Computed values

compound & space group & functional & result \\
\hline
ZnMoNb14 & P4/mmm & r²SCAN & plasma frequency 5.12 eV; Fermi-surface rms average of v_F 4.10 ×10⁵ m/s; ρ_0 × λ 8.43 ×10⁻¹⁶ Ω m²; min. plasma freq. 5.03 eV; plasma frequency along the direction where it is highest 5.17 eV; best-axis ρλ 8.39 ×10⁻¹⁶ Ω m² \\
W4V3Nb & P4/mmm & r²SCAN & real part of the dielectric constant at a wavelength of 633 nm -0.75; dielectric loss factor ε″ at 633 nm wavelength 25 \\
NiPdGe2 & Pmn21 & r²SCAN & avg. Bader vol. (Ni) 12.4 Å3; avg. Bader vol. (Pd) 16.6 Å3; avg. Bader vol. (Ge) 15.1 Å3 \\
CaCu4As3 & P4/mmm & r²SCAN & avg. Bader vol. (Ca) 13.6 Å3; avg. Bader vol. (Cu) 13.7 Å3; avg. Bader vol. (As) 21.7 Å3 \\